First-principles data

- w-AlN, Li dopant on an Al site neighboring a Ti dopant on an Al site, charge 0, spin 1/2, about Cs symmetry, nucleus: Al with 4 N at 1.87 to 1.91 Å, 1.89 Å from the atom with the most spin, mean of 2 alike: PBEsol on HSE06 geometries (remark: the isotropic part lacks core polarization) isotropic ²⁷Al hyperfine coupling a -19.4 MHz, axial ²⁷Al hyperfine coupling b (A∥ = a + 2b) 0.67 MHz